FeO(SO4) in P4/n, no. 85 | r2SCAN+U | net moment 0.57 μB per atom